Simulation summary

- Y2AuSi2 in #127: PET-OMAD-S (machine-learned potential) wavenumber of the lowest-lying optical phonon at the Brillouin zone centre (negative if imaginary) 53.44 cm-1
- Au8CuIn2 in #71: PET-MAD-S 1.6 (machine-learned potential) wavenumber of the lowest-lying optical phonon at the Brillouin zone centre (negative if imaginary) 32.99 cm-1
- Zr3TaTe8 in R-3m: rVV10 wavenumber of the lowest-lying optical phonon at the Brillouin zone centre (negative if imaginary) 49.49 cm-1
- In3Al2N2P3 in #160: PET-OMat-S (machine-learned potential) wavenumber of the lowest-lying optical phonon at the Brillouin zone centre (negative if imaginary) 30.93 cm-1
- YZrP2 in #166: DFT (PBEsol) wavenumber of the lowest-lying optical phonon at the Brillouin zone centre (negative if imaginary) 148.8 cm-1
- Pd2SnSe3 in #164: DFT (PBEsol) wavenumber of the lowest-lying optical phonon at the Brillouin zone centre (negative if imaginary) 72.86 cm-1
- InGa3N2As2 in #156: DFT (PBEsol) wavenumber of the lowest-lying optical phonon at the Brillouin zone centre (negative if imaginary) 29.42 cm-1
- Mo3Cr in #123: DFT (PBEsol) wavenumber of the lowest-lying optical phonon at the Brillouin zone centre (negative if imaginary) 136.1 cm-1